crystal, theory, remark, result
"ScB2 (10-11) (P6/mmm) contact on Ga2O3 (10-11) (R-3c), fit 3", r2SCAN+rVV10 with HSE06 band edges, this method failed a lab check: a barrier's change between two metals on one substrate, n-SBH -0.0491 eV; p-SBH 4.68 eV
LaZn5 (10-10) (P6/mmm) contact on CaF2 (111) (Fm-3m), r2SCAN+rVV10 with HSE06 band edges, this method failed a lab check: a barrier's change between two metals on one substrate, n-SBH 2.12 eV; p-SBH 7.37 eV
NiSi2 (111) contact to MoSSe monolayer (Se side down), r2SCAN+rVV10 with HSE06 band edges, "this method failed a lab check: a barrier's change between two contacts, against spectra", n-SBH 0.835 eV; p-SBH 1.11 eV
amorphous Sc0.9Ca0.1O1.45–4H-SiC interface, r2SCAN with hybrid band edges, a learned potential made the glass; this method failed a lab check: barrier for electrons, CBO (Sc0.9Ca0.1O1.45 relative to 4H-SiC) 0.616 eV